First-principles data

1. bare (010)-oriented β-Ga2O3 surface, Mo atom (bonded to 6 F, and to O of the surface) of intact adsorbed MoF6, adsorbed at a surface density of 0.73 × 10¹⁴ per cm²: r2SCAN on r2SCAN+rVV10 geometries (remark: the surface is metastable, as it has a lower form; partly dissociated, with a bond stretched by over 18%; at best metastable, as a reacted form is lower; a bond of the surface opens; less sure, as electrons probably drifted into a level that the hole pulls down) final-state Bader charge of Mo, including the core-hole charge 2.72 e, increase in the adsorbate's Bader electron population with the core hole (an overestimate of the charge transfer) 0.75
2. H_O (one H on an O site) in amorphous In-Sn-Zn oxide with In:Sn:Zn = 3:1:2, average over sites: HSE06 + transition-state theory with r2SCAN prefactors (remark: a learned potential made the glass; not checked against measurements; only 6 of 12 sites gave a value; in r2SCAN it would probably ionise first at some sites) lg(k/s⁻¹) for the lowest-barrier H jump from metal to metal at 100 °C in charge state +1 -4.1, lg(k/s⁻¹) for the lowest-barrier H jump from metal to metal at 250 °C in charge state +1 0.8, lg(k/s⁻¹) for the lowest-barrier H jump from metal to metal at 400 °C in charge state +1 3.6
3. titanium aluminide (#123), CuAu-type (L1_0), uniaxial strain along the (110) plane normal, no lateral relaxation: r2SCAN meta-GGA (remark: past the first instability in r2SCAN) true stress at 12% tensile strain 16.2 GPa, true stress at 15% tensile strain 18.2 GPa, true stress at 18% tensile strain 19.5 GPa, true stress at 21% tensile strain 20.4 GPa, true stress at 24% tensile strain 20.8 GPa, true stress at 27% tensile strain 20.9 GPa
4. short-circuited CoSi2(110)/Hf0.5Zr0.5O2(001)/CoSi2(110) capacitor with a ferroelectric Pca2_1 film, 8 cation layers thick, ordered alloy, fluorite-type CoSi2 strained to match the film, abrupt interfaces, single domain, polarization referenced to cubic fluorite: PBEsol on r2SCAN+rVV10 geometries (remark: the same calculation in r2SCAN+rVV10 missed its lab check; includes any change in the interface's bonding) n-type SBH difference between polarization states (away from minus toward the electrode) -0.41 eV
5. 4H-silicon carbide, C–C defect pair (C_i–C_Si), 4H polytype, charge +1, spin 1/2, on the quasi-cubic site of Si, about Cs symmetry, nucleus: Si with 4 C at 1.87 to 1.89 Å, 2.75 Å from the atom with the most spin, mean of 2 alike: r2SCAN on HSE06 geometries integrated spin magnetization in the atom's Voronoi volume 0.029 electrons
6. amorphous oxide of In and Zn in the atomic ratio 2:1, metal with a share of the trapped electrons at an O vacancy (charge 0): HSE06 ΔSCF on r2SCAN geometries (remark: not checked against measurements; a learned potential made the glass; some sites may ionize in a larger cell; some sites aren't minima in HSE06; some sites include a lasting rearrangement of the glass) ΔEB(In 3d) relative to the In average in the defect-free film (mean of the 3 sites coordinated to 5 O) -0.46 eV
7. a Si dangling bond (backed by three N) with Sb in place of the Si near the interface of Si3N4 on the polar faces of GaN, 5.1 Å into the amorphous Si3N4 from interface 2, the N face, (000-1), of GaN against Si3N4: r2SCAN meta-GGA (remark: one site in one model; shallow levels aren't counted; the carrier is trapped on other atoms nearby) thermodynamically stable charge state for EF at the GaN valence band maximum 1 e, stable defect charge state at EF = EC of GaN -1 e
8. Mg on Ga's site with added H near the interface of amorphous Al2O3 on β-Ga2O3(-201), 2.2 Å deep, β-Ga2O3 side of interface 1: HSE06 hybrid DFT (remark: one site in one model; its depth differs with its charge; not checked against measurements) E_bind of H (isolated-atom reference, positive = stable against loss of the atom), same charge 0 with and without the atom 5.08 eV, binding energy (positive if bound) relative to a free H atom (Fermi level at the VBM of β-Ga2O3) 5.08 eV, binding energy (positive if bound) relative to a free H atom (Fermi level at mid-gap of β-Ga2O3) 3.86 eV, binding energy (positive if bound) relative to a free H atom (Fermi level at the CBM of β-Ga2O3) 1.76 eV
9. a-MgAl2O4, one H2O molecule: transition-state theory on r2SCAN+rVV10 (remark: not checked against measurements; a learned potential made the glass; for the intact gas, which may also react with the glass; may be too low, as a cell with no path isn't counted; uncertain by an order of magnitude or more; a real film may be far more permeable; in some cells the gas reacts beyond the saddle) common logarithm of the infinite-dilution permeability in mol m⁻¹ s⁻¹ Pa⁻¹ at T = 25 °C (median of 2 supercells) -54.4, common logarithm of the infinite-dilution permeability in mol m⁻¹ s⁻¹ Pa⁻¹ at T = 200 °C (median of 2 supercells) -40.4, common logarithm of the infinite-dilution permeability in mol m⁻¹ s⁻¹ Pa⁻¹ at T = 400 °C (median of 2 supercells) -33.3
10. Ge(100)-(2×1) with one SH and one H on each dimer, all SH on the same side of the dimer row, recoil ejection of GeH from the surface, GeH group with 3 Ge–Ge bonds to the solid and its Ge at 2.34 Å below the outermost atom, launched as a whole with 7.901 eV along the outward normal, 1.28 nm² surface cell, T = 0 K, single trajectory: r2SCAN molecular dynamics normal kinetic energy of GeH at 126.38 fs 1.20 eV, normal kinetic energy of GeH at 156.99 fs 0.93 eV, normal kinetic energy of GeH at 190.96 fs 0.72 eV, normal kinetic energy of GeH at 228.43 fs 0.63 eV
11. otherwise H-covered Si(001)-2×1, band of the Ge-H stretch of GeH bonded to Ge and two Si (one mode per cell) at the reacting site after the step Ge2H6(g) → Ge2H5* + H* (at the two atoms of one dimer (bare Ge and bare Ge)), 2.4 nm² cell: r2SCAN+rVV10 (remark: the product may have lower forms) mean bond length ⟨r⟩ of the stretching bonds 1.539 Å, interatomic force constant along the bond axis, from the Cartesian Hessian 15.1 eV/Å²
12. amorphous In-Ga-Zn oxide (In:Ga:Zn = 1:2:1), nearest metal to an H on metal at an O vacancy holding one H (charge +1): LAK ΔSCF on r2SCAN geometries (remark: not checked against measurements; a learned potential made the glass; without the cell's charged background, about 0.2 eV higher per unit of positive charge; some sites include a lasting rearrangement of the glass) mean Ga 2p core-level binding-energy shift over 18 Ga sites (relative to the Ga mean in the defect-free film) 0.07 eV, minimum Ga 2p core-level binding-energy shift over 18 Ga sites (relative to the Ga mean in the defect-free film) -0.30 eV, Ga 2p core-level binding energy shift relative to the Ga average in the defect-free film (maximum over 18 sites where the atom is Ga) 0.43 eV, chemical shift of the Ga 2p binding energy with respect to its average in the defect-free film, averaged over the 15 Ga atoms bound to 3 O and 1 H 0.07 eV, chemical shift of the Ga 2p binding energy with respect to its average in the defect-free film, averaged over the 3 Ga atoms bound to 4 O and 1 H 0.04 eV, mean Zn 2p core-level binding-energy shift over 4 Zn sites (relative to the Zn mean in the defect-free film) 0.15 eV